Calculated properties

Co$_2$CrGa Heusler alloy, Fe replacing Cr (FeCr), 1 out of 8 by PBEsol+DMFT -> maximum long-time d-shell magnetic moment in the paramagnetic phase 2.504 Bohr magnetons, largest instantaneous d-electron local moment 2.978 Bohr magnetons
triclinic CoGe$_6$Mg$_7$O$_{21}$ [#2], closely spaced dopants by PBEsol+DMFT -> maximum long-time d-shell magnetic moment in the paramagnetic phase 1.004 Bohr magnetons, largest instantaneous d-electron local moment 1.540 Bohr magnetons
tetragonal Pt$_2$RuSc$_3$ [#123], (110) face, slab thickness = 4.6 Å by PBEsol+DMFT -> maximum long-time d-shell magnetic moment in the paramagnetic phase 0.058 Bohr magnetons, largest instantaneous d-electron local moment 1.457 Bohr magnetons, quasi-particle mass in units of the bare band mass 1.032
tetragonal MnRh$_4$Sb$_3$Sr$_2$ [#115], Bi replacing Sb (BiSb) (4-fold site), dopant: Bi, 16.7% by PBEsol+DMFT (remark: not the ground state) -> maximum long-time d-shell magnetic moment in the paramagnetic phase 3.906 Bohr magnetons, largest instantaneous d-electron local moment 3.996 Bohr magnetons
monoclinic CFe$_2$Si$_2$Tb$_2$ [#12], (010) face, slab thickness = 3.9 Å by PBEsol+DMFT -> maximum long-time d-shell magnetic moment in the paramagnetic phase 0.455 Bohr magnetons, largest instantaneous d-electron local moment 1.788 Bohr magnetons, quasi-particle mass in units of the bare band mass 1.332
trigonal CrI$_6$TlV [#149], (11-20) face, slab thickness = 3.5 Å by PBEsol+DMFT -> maximum long-time d-shell magnetic moment in the paramagnetic phase 4.082 Bohr magnetons, largest instantaneous d-electron local moment 4.154 Bohr magnetons
Ti5Sn3O [P63/mcm] by PBEsol+DMFT -> maximum long-time d-shell magnetic moment in the paramagnetic phase 0.219 Bohr magnetons, largest instantaneous d-electron local moment 1.689 Bohr magnetons
triclinic Bi$_2$MnTe$_4$ [#2], neutral missing Bi atom (VBi) (7-fold site), 28-site supercell by PBEsol+DMFT (remark: not the ground state) -> maximum long-time d-shell magnetic moment in the paramagnetic phase 4.743 Bohr magnetons, largest instantaneous d-electron local moment 4.771 Bohr magnetons